Simulation summary

Calculations on cubic perovskite BZO (optimized at 8 GPa from an initial P4mm cell) with DFT (PBE) (remark: doubtful: it includes the strain energy of another functional's geometry) yield a ΔH relative to Pm-3m of -0.02 meV/atom.

Calculations on rhombohedral LaAlO3 in R-3c (at 9 GPa) with DFT-LDA yield a ΔH relative to Pm-3m of -1.37 meV/atom.

With PET-OMAD-S (machine-learned potential), we obtain for orthorhombic indium metal in Cmme, no. 67 (external pressure of 1 GPa) a ΔH relative to Pm-3m of -130.8 meV/atom.

With DFT-LDA, we obtain for CsHgBr3 in I4/mcm (at 0.5 GPa) (remark: doubtful: it includes the strain energy of another functional's geometry) a ΔH relative to Pm-3m of -0.35 meV/atom.